Computed values

With PBE, we obtain for Ga2SbAs (Pmn21) (4 + 4 superlattice) an average distance from As to its 4 nearest neighbors of 2.535 Å.